According to G0W0@r2SCAN, boron carbide (B<sub>4</sub>C) (space group Cm) has an electrons' onset of fast impact ionisation by G0W0 of 7.44 eV, a theoretical band gap by G0W0, as the ionisation rates use it of 4.04 eV, a holes' onset of fast impact ionisation by G0W0 of 6.7 eV and a lifetime of electrons 15 eV above the conduction bottom by G0W0 of 1.00 fs. In experiments on B4C (icosahedral, R-3m), the band gap is 2.0 eV.

At the r²SCAN level, PtFe<sub>7</sub>N<sub>2</sub> (space group P4/mmm) shows a net moment of 1.96 μB per atom.

According to HSE06 with spin-orbit coupling where it matters, over all directions, GaZn<sub>2</sub>O<sub>2</sub>N (space group Cmc2<sub>1</sub>) has a mean electron mass of 0.23 electron masses.

According to harmonic phonons in HSE06 (as a correction to r2SCAN's), hexagonal GaYO<sub>3</sub> (space group P6<sub>3</sub>cm) has a root-mean-square displacement of O along one axis at 298 K by HSE06 of 0.071 Å and a mean frequency of O's phonons by HSE06 of 439 cm⁻¹.

At the r2SCAN+rVV10 level, AlIn<sub>2</sub>P<sub>3</sub> (space group Imm2) shows a theoretical band gap of 1.82 eV.

According to r2SCAN+U, VMn<sub>5</sub>O<sub>8</sub> (space group P-1) (remark: the magnetic order is undecided) has a net moment of 0.29 μB per atom.

At the HSE level, CrIn<sub>3</sub>F<sub>6</sub> (space group R-3) shows a theoretical band gap of 2.13 eV.

At the HSEsol level, Mg4Mo2O9 (space group P-3c1) shows a theoretical band gap of 1.44 eV.